With r2SCAN on HSE06 geometries, we obtain for Hf on Al's site next to Si on Al's site in wurtzite AlN (space group P63mc) (charge +1, spin 1/2, about C1 symmetry, nucleus: Al with 4 N at 1.86 to 1.94 Å, 2.94 Å from the atom with the most spin) (remark: sensitive to the k-mesh) a ²⁷Al nuclear quadrupole coupling constant (NQCC) of 5.90 MHz and a Voronoi spin population of the atom of 0.060 electrons. Calculations on a C–Cu defect pair (C_O–Cu_i) in corundum (Al2O3) (charge +1, spin 1, about C1 symmetry, nucleus: Al with 5 O at 1.84 to 2.04 Å and 1 C at 2.02 Å, 2.02 Å from the atom with the most spin) with HSE06 yield a ²⁷Al nuclear quadrupole coupling constant (NQCC) of -9.36 MHz, an electric field gradient asymmetry parameter of 0.49, a Voronoi spin population of the atom of 0.024 electrons, a s contribution to the site's PAW-sphere spin magnetisation of 0.004 electrons, a p-orbital spin population in the atom's PAW sphere of 0.007 electrons and a d-projected spin magnetization within the atom's PAW sphere of 0.006 electrons.